Calculated properties

Task: estimate the r2SCAN+D3 result for Be4Si2O7(OH)2 in Cmc21.
Answer: formation energy -2.69 eV/atom

Q: What does PBE+D3 give for cubic BAs in F-43m?
A: The formation energy is -0.04 eV/atom.

Q: What does vdW-DF2 give for rock-salt NbC in Fm-3m?
A: The formation energy is -0.42 eV/atom.
As measured, NbC (Fm-3m) has a formation enthalpy of -139.8 kJ/mol (NaCl type).

Task: estimate the BEEF-vdW result for stolzite (PbWO4).
Answer: formation energy -1.98 eV/atom
In experiments on it, the formation enthalpy is -1122 kJ/mol (298 K).